V3Co2Ga2 in R-3m | DFT (r2SCAN) | cell volume per atom: 12.6 A^3/atom
LaPaGe2O8 in I-4m2 | DFT (r2SCAN) | mean La Bader volume: 16.9 Å3 | mean Pa Bader volume: 15.1 Å3 | mean Ge Bader volume: 8.2 Å3 | mean O Bader volume: 15.0 Å3
K2LiBe2F7 in P-421m | r2SCAN shifted to the HSE06 gap | long-wavelength refractive index: 1.34 | optical dielectric constant: 1.80 | refractive index at 589 nm: 1.35 | long-wavelength refractive-index anisotropy: 0.002 | birefringence Δn at 589 nm: 0.002 | Abbe value: 130
YSiBO5 in P31 | DFT (r2SCAN) | bulk modulus B_0: 170 GPa
CsPbAs in R3m | r2SCAN+rVV10 | convex hull distance ΔE_hull: 17 meV per atom | cohesion energy: 2.79 eV per atom | crystallographic density D_x: 6.22 g/cm³ | DFT+SOC formation energy: -0.463 eV per atom
Y2Sc3Ga4 in P21/c | DFT (r2SCAN) | net magnetic moment μ: 0.00 μB/atom
CaRuSi3 in I4mm | DFT (r2SCAN) | absorption cross section per particle volume (C_abs/V) for a small sphere immersed in water, 400 to 700 nm: 20 μm²/μm³ | absorption cross section per particle volume (C_abs/V) for a small sphere immersed in water, 700 to 1350 nm: 4.7 μm²/μm³
La2Ir5B2 in R-3m | DFT (r2SCAN) | first-neighbor distance r(Ir–B): 2.15 Å | d_NN(Ir–Ir): 2.71 Å | first-neighbor distance r(La–Ir): 3.12 Å
Ag2Rh3O8 in C2/m | DFT (r2SCAN) | maximum integrated spin magnetization within an atomic sphere: 0.48 Bohr magnetons
Ce2Ge3O9 in P-1 | r2SCAN+U | m_e* (DOS): 0.36 mₑ | effective DOS N_c (T = 300 K): 5.4e+18 cm⁻³ | separation between the lowest conduction band and the next one of the same spin: 0.35 eV | energy of the opposite-spin conduction band minimum above the CBM: 0.06 eV | m_h* (DOS): 24 mₑ | 300 K effective density of valence-band states N_V: 3e+21 cm⁻³
CoWTeO6 in P21212 | r2SCAN+U+rVV10 | conduction-band effective mass along a: 0.82 mₑ | electron effective mass along [010]: 1.4 mₑ
barium trimolybdate (BaMo3O10) in P21/c | DFT (r2SCAN) | m_e* (DOS): 2.8 mₑ | effective DOS N_c (T = 300 K): 1.2e+20 cm⁻³ | spacing of the two lowest CBs: 0.00 eV | m_h: 15 mₑ | m_h* (DOS): 12 mₑ | 300 K effective density of valence-band states N_V: 1.1e+21 cm⁻³